{"compound": "the reaction Cu(Me-amd)* → Cu(CH3NC(CH3)NCH2)* + H* on Al-terminated θ-CuAl2(001) precovered with 2.2 Me-amd per nm²", "system": "1.83 nm² cell, Me-amd: N,N'-dimethylacetamidinate", "method": "rev-vdW-DF2", "remark": "the layer has a lower arrangement that the search missed; the surface itself rearranges; the layer rearranges into a higher form than its reference, and a lower one may exist", "C–H distance in the transition state, breaking bond [Å]": 2.13, "transition-state imaginary-mode wavenumber with immobile slab atoms, sign dropped [cm^-1]": 327, "q_ads(TS), net Bader charge [e]": -2.17, "zero-point energy correction to the forward activation energy [eV]": -0.19}
{"compound": "reaction Ir(MeCp)(chd)* + O* → Ir(cyclo[CH2CHCHCHCHCH])(MeCp)* + OH* on Ir(100)", "system": "chd: 1,3-cyclohexadiene", "method": "rev-vdW-DF2", "remark": "DFT didn't follow the whole path", "C–H distance in the transition state, breaking bond [Å]": 1.34, "transition-state H–O distance for the bond being formed [Å]": 1.28, "transition-state imaginary-mode wavenumber with immobile slab atoms, sign dropped [cm^-1]": 1285, "q_ads(TS), net Bader charge [e]": -0.69, "zero-point energy correction to the forward activation energy [eV]": -0.21}